Computed values

rutile TiO2 (space group P42/mnm) by PBEsol (remark: without LO-TO splitting) → highest Γ-point phonon frequency 794 cm^-1 [expt.: highest zone-centre phonon 826 cm⁻¹ (rutile, single crystal, B2g mode)]
orthorhombic Al3BSb2As2 (space group #25) by LDA (remark: without LO-TO splitting) → highest Γ-point phonon frequency 542 cm^-1
CdI2-type NiO2 by PET-OMAD-S+D3(BJ) (machine-learned potential) (remark: without LO-TO splitting) → highest Γ-point phonon frequency 642 cm^-1
orthorhombic CoCu (space group #59) by EAM (force field) (remark: without LO-TO splitting) → highest Γ-point phonon frequency 301 cm^-1